Simulation summary

## tetragonal SrTiO$_3$(001) with TiO$_2$ termination, initially bare, after uptake of 2.5 HF/nm², reaction HF(g) → HF(surface, split or whole), 1.21 nm² supercell
rev-vdW-DF2//r2SCAN+rVV10 results
remark: not checked against measurements; a rebuilt layer, which a real surface needn't reach
mean reaction energy (from zero up to this coverage): -1.81 eV
mean reaction energy (from 0.8 per nm² up to this coverage): -1.76 eV

## H-adsorbed NbN(100) (θ = 10.3 H/nm², initially adsorbate-free surface), reaction 1/2 H2(g) → H(surface), 0.78 nm² supercell
rev-vdW-DF2//r2SCAN+rVV10 results
remark: not checked against measurements; a rebuilt layer, which a real surface needn't reach
mean reaction energy (from zero up to this coverage): -0.06 eV
mean reaction energy (from 7.7 per nm² up to this coverage): -0.10 eV

## hydroxylated α-Al2O3(1-102), with 4.1 terminal OH and 4.1 bridging OH per nm², after adsorbing 6.6 HCl per nm², reaction HCl(g) → HCl(surface, split or whole), 1.22 nm² supercell
RPBE//r2SCAN+rVV10 results
remark: not checked against measurements; a rebuilt layer, which a real surface needn't reach; the starting surface has a lower form
mean reaction energy (from zero up to this coverage): -0.68 eV
mean reaction energy (from 4.9 per nm² up to this coverage): 0.06 eV

## 0.8 O per nm² adsorbed on Ge(100)-(2×1) with both atoms of every dimer singly capped by Cl, reaction 1/2 O2(g) → O(surface), 1.28 nm² supercell
RPBE//r2SCAN+rVV10 results
remark: r2SCAN+rVV10 missed its lab check on metals; a rebuilt layer, which a real surface needn't reach
mean reaction energy (from zero up to this coverage): -1.85 eV

## H-passivated 4H-SiC(000$\bar{1}$), one H on each outermost C, after 3.1 HF per nm² have been taken up, reaction HF(g) → HF(surface, split or whole), 0.98 nm² supercell
HSE06//r2SCAN+rVV10 results
remark: r2SCAN+rVV10 missed its lab check on metals; a rebuilt layer, which a real surface needn't reach; on the hexagonally stacked one of this polytype's two terraces
mean reaction energy (from zero up to this coverage): -1.09 eV
mean reaction energy (from 2.0 per nm² up to this coverage): -1.98 eV

## initially clean Rh(100) after adsorption of 7.0 N atoms per nm², reaction 1/2 N2(g) → N(surface), 1.15 nm² supercell
rev-vdW-DF2//r2SCAN+rVV10 results
remark: r2SCAN+rVV10 missed its lab check; r2SCAN+rVV10's magnetism here may be an artefact
mean reaction energy (from zero up to this coverage): -0.54 eV
mean reaction energy (from 3.5 per nm² up to this coverage): -0.50 eV

## initially clean Nb(110) after adsorption of 1.1 N atoms per nm², reaction N(g) → N(surface), 0.92 nm² supercell
RPBE//r2SCAN+rVV10 results
remark: r2SCAN+rVV10 missed its lab check
mean reaction energy (from zero up to this coverage): -7.39 eV

## pristine rutile SnO$_2$(110) after substitution of 2 F for each of 0.8 O/nm², reaction O(surface) + F2(g) → 2 F(surface) + 1/2 O2(g), 1.29 nm² supercell
r2SCAN+rVV10 results
remark: not checked against measurements; sensitive to the slab's thickness
mean reaction energy (from zero up to this coverage): -5.32 eV

## initially bare α-quartz SiO2(0001), closed by siloxane bridges, after replacing 1.4 O per nm² by S, reaction O(surface) + H2S(g) → S(surface) + H2O(g), 1.44 nm² supercell
r2SCAN+rVV10 results
remark: not checked against measurements
mean reaction energy (from zero up to this coverage): 1.66 eV
mean reaction energy (from 0.7 per nm² up to this coverage): 1.64 eV

## rearranged, initially bare monoclinic ZrO$_2$(001) surface in which 0.9 O atoms per nm² have each been replaced by 2 Br, reaction O(surface) + Br2(g) → 2 Br(surface) + 1/2 O2(g), 1.07 nm² supercell
r2SCAN+rVV10 results
remark: not checked against measurements
mean reaction energy (from zero up to this coverage): -1.69 eV

## GaN(10$\bar{1}$0) with 2.0 × 10¹⁴ OH cm⁻² replaced by Br, starting from one OH per top Ga and one H per top N, reaction OH(surface) + 1/2 Br2(g) → Br(surface) + 1/2 O2(g) + 1/2 H2(g), 0.99 nm² supercell
RPBE//r2SCAN+rVV10 results
remark: not checked against measurements
mean reaction energy (from zero up to this coverage): 1.39 eV

## initially clean Pd(111) after adsorption of 5.1 F atoms per nm², reaction HF(g) → F(surface) + 1/2 H2(g), 0.79 nm² supercell
r2SCAN+rVV10 results
remark: this method missed its lab check; its electronic state is in doubt; r2SCAN+rVV10's magnetism here may be an artefact
mean reaction energy (from zero up to this coverage): 0.36 eV

## clean C(100)-(2×1) surface of diamond, with symmetric dimers, after uptake of 15.8 Cl atoms/nm², reaction 1/2 Cl2(g) → Cl(surface), 1.01 nm² supercell
HSE06//r2SCAN+rVV10 results
remark: r2SCAN+rVV10 missed its lab check on metals; a rebuilt layer, which a real surface needn't reach; r2SCAN+rVV10's magnetism here may be an artefact
mean reaction energy (from zero up to this coverage): -0.75 eV
mean reaction energy (from 11.9 per nm² up to this coverage): 0.59 eV

## initially bare VN(100), after replacing 6.0 N per nm² by 3 Cl each, reaction N(surface) + 3 HCl(g) → 3 Cl(surface) + NH3(g), 0.67 nm² cell
RPBE//r2SCAN+rVV10 results
remark: not checked against measurements; a rebuilt layer, which a real surface needn't reach; its electronic state is in doubt
mean reaction energy (from zero up to this coverage): -0.69 eV
mean reaction energy (from 3.0 per nm² up to this coverage): 0.06 eV

## initially bare InP(110), after adsorbing 4.1 Br per nm², reaction HBr(g) → Br(surface) + 1/2 H2(g), 1.47 nm² cell
r2SCAN+rVV10 results
remark: this method missed its lab check on metals; a rebuilt layer, which a real surface needn't reach
mean reaction energy (from zero up to this coverage): -1.29 eV

## initially clean Al(100) after adsorption of 6.3 I atoms per nm², reaction 1/2 I2(g) → I(surface), 1.27 nm² supercell
RPBE//r2SCAN+rVV10 results
remark: r2SCAN+rVV10 missed its lab check; a rebuilt layer, which a real surface needn't reach
mean reaction energy (from zero up to this coverage): -1.08 eV
mean reaction energy (from 3.1 per nm² up to this coverage): -1.02 eV

## initially clean Co(0001) after adsorption of 1.6 H atoms per nm², reaction 1/2 H2(g) → H(surface), 0.63 nm² supercell
r2SCAN+rVV10 results
remark: this method missed its lab check
mean reaction energy (from zero up to this coverage): -0.63 eV

## initially bare rutile TiO2(110), after replacing 5.2 O per nm² by S, reaction O(surface) + 1/2 S2(g) → S(surface) + 1/2 O2(g), 1.15 nm² cell
HSE06//r2SCAN+rVV10 results
remark: not checked against measurements; sensitive to the slab's thickness
mean reaction energy (from zero up to this coverage): 2.36 eV

## initially clean Au(100) after adsorption of 3.0 I atoms per nm², reaction I(g) → I(surface), 1.34 nm² supercell
r2SCAN+rVV10 results
remark: this method missed its lab check
mean reaction energy (from zero up to this coverage): -2.59 eV

## initially bare Mo(100), after adsorbing 10.1 H per nm², reaction 1/2 H2(g) → H(surface), 0.79 nm² cell
RPBE//r2SCAN+rVV10 results
remark: r2SCAN+rVV10 missed its lab check; r2SCAN+rVV10's magnetism here may be an artefact
mean reaction energy (from zero up to this coverage): -0.49 eV
mean reaction energy (from 7.6 per nm² up to this coverage): -0.41 eV

## rearranged form of bare C54-TiSi$_2$(001), after adsorbing 15.3 S per nm², reaction 1/2 S2(g) → S(surface), 1.57 nm² supercell
RPBE//r2SCAN+rVV10 results
remark: not checked against measurements; a rebuilt layer, which a real surface needn't reach
mean reaction energy (from zero up to this coverage): -1.56 eV
mean reaction energy (from 11.5 per nm² up to this coverage): -1.27 eV

## Si(100)(2×1)-Br (one Br atop each dimer atom) with 5.1 F per nm² substituted for Br, reaction Br(surface) + HF(g) → F(surface) + HBr(g), 1.18 nm² supercell
r2SCAN+rVV10 results
remark: this method missed its lab check on metals
mean reaction energy (from zero up to this coverage): -0.13 eV
mean reaction energy (from 3.4 per nm² up to this coverage): -0.08 eV

## O-adsorbed NiSi(010) (14.2 atoms/nm² on the bare surface, Pnma setting with b shortest), reaction 1/2 O2(g) → O(surface), 1.13 nm² supercell
r2SCAN+rVV10 results
remark: not checked against measurements; a rebuilt layer, which a real surface needn't reach; the starting surface has a lower form
mean reaction energy (from zero up to this coverage): -4.12 eV
mean reaction energy (from 10.6 per nm² up to this coverage): -4.22 eV

## Ir(111)-(2×2)-O (0.25 ML O in fcc hollows) with 7.9 F per nm² adsorbed, reaction HF(g) → F(surface) + 1/2 H2(g), 1.02 nm² supercell
rev-vdW-DF2//r2SCAN+rVV10 results
remark: r2SCAN+rVV10 missed its lab check; a rebuilt layer, which a real surface needn't reach
mean reaction energy (from zero up to this coverage): 0.47 eV